1. amorphous Al0.47Hf0.35Si0.18O1.765: r2SCAN+rVV10 (remark: a learned potential made the glass) electronic contribution to the dielectric constant 3.23, ε(0) 11.8
2. amorphous Si79Ca21 oxynitride with 32% N: r2SCAN+rVV10 (remark: a learned potential made the glass) mass density 2.76 g/cm^3